Computed values

| compound | system | method | result |
|---|---|---|---|
| isolated neutral Kr–Ta diatomic system | lowest-energy spin-unrestricted solution found | scalar-relativistic r²SCAN | expectation value of the total spin-squared operator S² at r = 2.4 Å 8.76; expectation value of the total spin-squared operator S² at r = 2.6 Å 3.79; expectation value of the total spin-squared operator S² at r = 2.8 Å 3.79; expectation value of the total spin-squared operator S² at r = 3 Å 3.80; expectation value of the total spin-squared operator S² at r = 3.25 Å 3.80; expectation value of the total spin-squared operator S² at r = 3.5 Å 3.79 |
| isolated neutral Sc–Rh diatomic system | lowest-energy spin-unrestricted solution found | scalar-relativistic r²SCAN | expectation value of the total spin-squared operator S² at r = 0.25 Å 0.00; expectation value of the total spin-squared operator S² at r = 0.3 Å 0.00; expectation value of the total spin-squared operator S² at r = 0.35 Å 0.00; expectation value of the total spin-squared operator S² at r = 0.4 Å 2.01; expectation value of the total spin-squared operator S² at r = 0.45 Å 1.01; expectation value of the total spin-squared operator S² at r = 0.5 Å 1.01 |
| an isolated pair of neutral N and Kr atoms | lowest electronic state found, spin-unrestricted | scalar-relativistic r²SCAN | expectation value of the total spin-squared operator S² at r = 0.125 Å 0.75; expectation value of the total spin-squared operator S² at r = 0.15 Å 0.75; expectation value of the total spin-squared operator S² at r = 0.2 Å 0.75; expectation value of the total spin-squared operator S² at r = 0.25 Å 0.75; expectation value of the total spin-squared operator S² at r = 0.3 Å 1.03; expectation value of the total spin-squared operator S² at r = 0.35 Å 1.19 |
| an isolated pair of neutral Ne and Fe atoms | lowest electronic state found, spin-unrestricted | scalar-relativistic r²SCAN | expectation value of the total spin-squared operator S² at r = 2.8 Å 6.02 |
| isolated neutral Cr–Au diatomic system | lowest-energy spin-unrestricted solution found | scalar-relativistic r²SCAN | expectation value of the total spin-squared operator S² at r = 1.3 Å 3.76; expectation value of the total spin-squared operator S² at r = 1.4 Å 8.77; expectation value of the total spin-squared operator S² at r = 1.5 Å 8.77; expectation value of the total spin-squared operator S² at r = 1.6 Å 8.78; expectation value of the total spin-squared operator S² at r = 1.8 Å 8.78; expectation value of the total spin-squared operator S² at r = 2 Å 8.79 |
| an isolated pair of neutral Ne and Rh atoms | lowest electronic state found, spin-unrestricted | scalar-relativistic r²SCAN | expectation value of the total spin-squared operator S² at r = 1.1 Å 0.76; expectation value of the total spin-squared operator S² at r = 1.2 Å 0.76; expectation value of the total spin-squared operator S² at r = 1.3 Å 0.76; expectation value of the total spin-squared operator S² at r = 1.4 Å 0.75; expectation value of the total spin-squared operator S² at r = 1.5 Å 0.75; expectation value of the total spin-squared operator S² at r = 1.6 Å 0.85 |
| isolated neutral C–Ga diatomic system | lowest-energy spin-unrestricted solution found | scalar-relativistic r²SCAN | expectation value of the total spin-squared operator S² at r = 0.4 Å 0.75; expectation value of the total spin-squared operator S² at r = 0.45 Å 0.76; expectation value of the total spin-squared operator S² at r = 0.5 Å 0.76; expectation value of the total spin-squared operator S² at r = 0.6 Å 0.76; expectation value of the total spin-squared operator S² at r = 0.7 Å 0.76; expectation value of the total spin-squared operator S² at r = 0.8 Å 0.76 |
| isolated neutral Co–Ge diatomic system | lowest-energy spin-unrestricted solution found | scalar-relativistic r²SCAN | expectation value of the total spin-squared operator S² at r = 1.2 Å 0.76; expectation value of the total spin-squared operator S² at r = 1.3 Å 0.76; expectation value of the total spin-squared operator S² at r = 1.4 Å 0.76; expectation value of the total spin-squared operator S² at r = 1.5 Å 0.81; expectation value of the total spin-squared operator S² at r = 1.6 Å 0.86; expectation value of the total spin-squared operator S² at r = 1.8 Å 1.12 |